DFT results

## initially bare Mo(100), after adsorbing 2.5 Br per nm², 0.79 nm² cell
r²SCAN+rVV10 results
remark: from a provisional projection; r2SCAN+rVV10's magnetism here may be an artefact
mean Br-Mo ICOHP for added Br bonded to 4 Mo: -1.39 eV
mean ICOBI per Br–Mo bond, added Br with 4 Mo neighbours: 0.22